Simulation summary

ωB97M-V/SMD//B3LYP-D4 run on first transition state for cleavage of the Si–O bond in the SiO2 cluster model Si(OH)3-OSiH3 by HF2⁻ in aqueous solution, 1 further explicit water, etchant at 1 mol/L, associative path; at this point: Si-F forms finished: Si-O Wiberg bond order (bond to the leaving group) = 0.63, intrinsic atomic orbital charge on the central Si = 1.91 e, intrinsic atomic orbital charge on the leaving O = -1.04 e, Si-F Wiberg bond order (forming bond) = 0.25